With DFT-r2SCAN, we obtain for KHBr2 (R-3m) a lowest optical phonon at the zone centre (negative if imaginary) of 54.87 cm⁻¹, a mean electronic relative permittivity of 2.285, a long-wavelength refractive index (mean over directions) of 1.512 and a birefringence (extraordinary less ordinary index) of 0.250.

Calculations on Hf3Zn2In (P4/mmm) (ε_[001] = +0.5%, uniaxial) with DFT-r2SCAN yield a lowest optical phonon at the zone centre (negative if imaginary) of 63.20 cm⁻¹.

With PET-OMat-S (machine-learned potential), we obtain for AgF (P63/mmc) (+2.4% (0001) biaxial strain, out-of-plane dimension fixed) a lowest optical phonon at the zone centre (negative if imaginary) of 42.43 cm⁻¹.

Calculations on Mo2RhIr (Pmmm) with PET-MAD-S 1.6 (machine-learned potential) yield a lowest optical phonon at the zone centre (negative if imaginary) of 116.5 cm⁻¹.

Calculations on PdF2-type MgF2 (under 4 GPa) with DFT-PBEsol yield a lowest optical phonon at the zone centre (negative if imaginary) of 113.2 cm⁻¹, a mean lattice thermal conductivity at 300 K of 10.67 W/(m K) and a mean lattice thermal conductivity at 300 K with a single isotope of each element of 10.77 W/(m K). In experiments on MgF2 (P42/mnm) at ambient pressure, the thermal conductivity is 15 W/(m K) (293 K).

With DFT-PBEsol, we obtain for Cu3MoN4 (Pmn21) a lowest optical phonon at the zone centre (negative if imaginary) of 99.05 cm⁻¹.

Calculations on LaAuGa6 (P4/mmm) (under 5 GPa) with DFT-r2SCAN yield a lowest optical phonon at the zone centre (negative if imaginary) of 50.11 cm⁻¹.

With DFT-PBEsol, we obtain for BeZnTe2 (Pmc21) a lowest optical phonon at the zone centre (negative if imaginary) of 46.17 cm⁻¹, a mean electronic relative permittivity of 8.151, a mean lattice thermal conductivity at 300 K of 17.76 W/(m K), a mean lattice thermal conductivity at 300 K with a single isotope of each element of 18.93 W/(m K) and a long-wavelength refractive index (mean over directions) of 2.855.

Calculations on ordered Ba0.5Ca0.5ZnPb (P-3m1) with DFT-r2SCAN yield a lowest optical phonon at the zone centre (negative if imaginary) of 37.05 cm⁻¹.

With SOGGA, we obtain for ZnIn2SnN4 (I-42m) a lowest optical phonon at the zone centre (negative if imaginary) of 123.3 cm⁻¹.

Calculations on CN (Pnnm) (ε_biax = +1% in the (010) plane) with DFT-r2SCAN yield a lowest optical phonon at the zone centre (negative if imaginary) of 275.8 cm⁻¹, a mean lattice thermal conductivity at 300 K of 436.8 W/(m K) and a mean lattice thermal conductivity at 300 K with a single isotope of each element of 446.2 W/(m K).

With DFT-PBEsol, we obtain for ZnAlBTe4 (I-4) a lowest optical phonon at the zone centre (negative if imaginary) of 63.20 cm⁻¹, a mean electronic relative permittivity of 9.254, a long-wavelength refractive index (mean over directions) of 3.042 and a birefringence (extraordinary less ordinary index) of 0.023.

With rVV10, we obtain for Hf2SnPtSe8 (P2/m) (ε_[100] = -1.2%, uniaxial) a lowest optical phonon at the zone centre (negative if imaginary) of -61.52 cm⁻¹.

Calculations on YCd2SbO6 (R3) with DFT-r2SCAN yield a lowest optical phonon at the zone centre (negative if imaginary) of 89.41 cm⁻¹, a mean electronic relative permittivity of 4.174, a long-wavelength refractive index (mean over directions) of 2.043 and a birefringence (extraordinary less ordinary index) of -0.054.

Calculations on Ca6Se3O2 (C2/m) with PET-MAD-S 1.6 (machine-learned potential) yield a lowest optical phonon at the zone centre (negative if imaginary) of 46.41 cm⁻¹.

With DFT-PBEsol, we obtain for NaLi2O9 (Imm2) a lowest optical phonon at the zone centre (negative if imaginary) of 95.49 cm⁻¹.

With PET-OMat-S (machine-learned potential), we obtain for NaCl-type GaTe (ε_[111] = -1%, uniaxial) a lowest optical phonon at the zone centre (negative if imaginary) of 71.40 cm⁻¹.

Calculations on Pb3O4 (Pbam) (ε_[010] = +4.5%, uniaxial) with DFT-r2SCAN yield a lowest optical phonon at the zone centre (negative if imaginary) of 29.84 cm⁻¹, a mean electronic relative permittivity of 5.820 and a long-wavelength refractive index (mean over directions) of 2.413. In experiments on unstrained Pb3O4 (P42/mbc), the refractive index is 2.4 (pigment, visible light).

Calculations on Cs2Hg3Hf2S8 (P-1) with DFT-HSE06 yield a lowest optical phonon at the zone centre (negative if imaginary) of 16.64 cm⁻¹.

With DFT-HSE06, we obtain for Y3RuZn2 (P4/mmm) a lowest optical phonon at the zone centre (negative if imaginary) of 77.81 cm⁻¹.

With CHGNet 0.3.0 (machine-learned potential), we obtain for Heusler ScCu2In (ε_biax = -2% in the (001) plane) a lowest optical phonon at the zone centre (negative if imaginary) of 44.44 cm⁻¹.

Calculations on YNi2Si2 (I4/mmm) (+2% biaxial strain in the (110) plane) with DFT-HSE06 yield a lowest optical phonon at the zone centre (negative if imaginary) of 119.0 cm⁻¹.

With DFT-PBEsol, we obtain for In5AlAs2Sb4 (P3m1) (ε_biax = +1% in the (0001) plane) a lowest optical phonon at the zone centre (negative if imaginary) of 23.53 cm⁻¹.

Calculations on MgScTi (P3m1) (cell parameters taken from MgScZr) with PET-MAD-S 1.6 (machine-learned potential) yield a lowest optical phonon at the zone centre (negative if imaginary) of 88.45 cm⁻¹.